Calculated properties

Zr₅AgIn₃ (P6₃/mcm), neutral In-on-Ag antisite, 36-atom cell
functional: DFT-HSE06
density of states within about 0.4 eV of the Fermi level: 0.688 states/eV per atom

Ge₅Si₄C (Imm2), substitutional Ga on the Si site (site 1 of 4), 1 in 20
functional: DFT-HSE06
density of states within about 0.4 eV of the Fermi level: 0.083 states/eV per atom

HgSbAs (P3m1)
functional: optB86b-vdW
remark: doubtful
density of states within about 0.4 eV of the Fermi level: 0.312 states/eV per atom

Ba₄RhO₆ (I4/mmm), substitutional Sr on the Ba site (6-fold site), 1 in 12
functional: DFT-HSE06
density of states within about 0.4 eV of the Fermi level: 0.271 states/eV per atom

Y₂Mo₂O₇ pyrochlore, substitutional Sr on the Y site, 1 in 8
functional: r2SCAN+D3(BJ)-ATM
density of states within about 0.4 eV of the Fermi level: 0.235 states/eV per atom
spin polarisation near the Fermi level: 99.94 %
net spin moment of the cell: 15 μB
largest spin moment on one atom: 1.308 μB

MgLaSn (P63/mmc), Al substituting for Sn, 1 in 12
functional: DFT-r2SCAN
density of states within about 0.4 eV of the Fermi level: 0.311 states/eV per atom

tetragonal VIr, substitutional Ru on the vanadium site, 1 in 16
functional: DFT-r2SCAN
density of states within about 0.4 eV of the Fermi level: 0.928 states/eV per atom

rock salt InTe, substitutional W on the In site, 1 in 16
functional: DFT-HSE06
density of states within about 0.4 eV of the Fermi level: 0.356 states/eV per atom

Nb2Zn3Ga (R-3m), Zr substituting for Nb, 1 in 8
functional: rVV10
density of states within about 0.4 eV of the Fermi level: 0.503 states/eV per atom

NbTi₂SiC₄ (Pm)
functional: optB88-vdW
remark: doubtful: the cells may differ in a second way, such as a distortion that only some of them made, so their differences needn't come from the stated change
density of states within about 0.4 eV of the Fermi level: 0.387 states/eV per atom

Sn₂Ge₇C₃ (Cm), substitutional B on the C site (site 2 of 3), 1 in 9
functional: DFT-PBEsol
remark: doubtful: it relaxed to a cell whose proportions differ from the given one's by over 8%
density of states within about 0.4 eV of the Fermi level: 0.089 states/eV per atom

MgTiIrPt (I4̄m2)
functional: DFT-r2SCAN
remark: doubtful: the average over energy may be far from the value at the Fermi level itself, and can even change the other way
density of states within about 0.4 eV of the Fermi level: 0.324 states/eV per atom

Ta₃Ti₂V₂C₇ (R3̄m)
functional: DFT-PBEsol
density of states within about 0.4 eV of the Fermi level: 0.354 states/eV per atom
shear modulus (Hill average): 224.7 GPa
Young's modulus (Hill average): 543.4 GPa
elastic constant C11: 603.7 GPa
elastic constant C12: 154.3 GPa
elastic constant C13: 179.9 GPa

Ba₄PdCuZn₂ (P6̄m2), substitutional In on the Pd site, 1 in 4
functional: r2SCAN+SOC
density of states within about 0.4 eV of the Fermi level: 0.824 states/eV per atom

Ta₄NbV₃C₈ (Pmm2)
functional: HISS
density of states within about 0.4 eV of the Fermi level: 0.284 states/eV per atom

Sc₂AgCd (Pmma)
functional: DFT-PBEsol
density of states within about 0.4 eV of the Fermi level: 1.006 states/eV per atom

CaAg₅In (I4̄m2), neutral Ca vacancy, 28-atom cell
functional: DFT-r2SCAN
density of states within about 0.4 eV of the Fermi level: 0.332 states/eV per atom

Ti4RuNi3Si4 (Pm), neutral Si-on-Ti antisite (site 2 of 4), 24-atom cell
functional: TM
density of states within about 0.4 eV of the Fermi level: 0.620 states/eV per atom

HfZrCTe (P63mc), I substituting for Te, 1 in 8
functional: DFT-HSE06
density of states within about 0.4 eV of the Fermi level: 0.248 states/eV per atom

Ti₂VSi₂ (P4/mbm), substitutional As on the Si site, 1 in 12
functional: LAK
density of states within about 0.4 eV of the Fermi level: 0.507 states/eV per atom

Pt3Si (C2/m), Mn substituting for Si, 1 in 8
functional: DFT-PBEsol
density of states within about 0.4 eV of the Fermi level: 0.444 states/eV per atom
spin polarisation near the Fermi level: 6.74 %
net spin moment of the cell: 4.792 μB
largest spin moment on one atom: 3.846 μB

Y₂Pd₄ZnSi₃ (P4̄m2), substitutional Au on the Zn site, 1 in 4
functional: DFT-PBEsol
density of states within about 0.4 eV of the Fermi level: 0.561 states/eV per atom

WAlO₄ (Cmmm), substitutional Lu on the W site, 1 in 4
functional: rev-vdW-DF2
remark: doubtful: the average over energy may be far from the value at the Fermi level itself, and can even change the other way
density of states within about 0.4 eV of the Fermi level: 0.129 states/eV per atom

HfCo4Zn8 (C2/m), neutral H interstitial, 26-atom cell
functional: DFT-r2SCAN
density of states within about 0.4 eV of the Fermi level: 0.453 states/eV per atom
spin polarisation near the Fermi level: -19.39 %
net spin moment of the cell: 11.24 μB
largest spin moment on one atom: 1.530 μB

BaPd2Ge (P63/mmc)
functional: DFT (LDA)
density of states within about 0.4 eV of the Fermi level: 0.560 states/eV per atom

TaNb2Fe8Al (P3m1), Cu substituting for Fe (site 2 of 4), 1 in 24
functional: DFT-PBEsol
density of states within about 0.4 eV of the Fermi level: 1.099 states/eV per atom
spin polarisation near the Fermi level: -1.58 %
net spin moment of the cell: 23.75 μB
largest spin moment on one atom: 1.347 μB

WMn₄Al (F4̄3m)
functional: DFT-HSE06
density of states within about 0.4 eV of the Fermi level: 0.396 states/eV per atom
spin polarisation near the Fermi level: -39.82 %
largest spin moment on one atom: 3.982 μB

SrGa₂Al₆ (P4/mmm), neutral Ga vacancy, 36-atom cell
functional: WC
remark: doubtful
density of states within about 0.4 eV of the Fermi level: 0.400 states/eV per atom

TaSi₂ (P3₁12), substitutional Au on the Ta site, 1 in 9
functional: SCAN+rVV10
density of states within about 0.4 eV of the Fermi level: 0.289 states/eV per atom

Nb₂Pd₉Bi (P4/mmm), substitutional Sc on the Nb site, 1 in 4
functional: HSE12s
density of states within about 0.4 eV of the Fermi level: 0.390 states/eV per atom

Ni₅AlSeS (Cmcm)
functional: mBEEF
density of states within about 0.4 eV of the Fermi level: 0.496 states/eV per atom

ordered TaWS₁.₅Se₂.₅ (P3m1), neutral S vacancy (site 2 of 3), 36-atom cell
functional: optB88-vdW
density of states within about 0.4 eV of the Fermi level: 0.381 states/eV per atom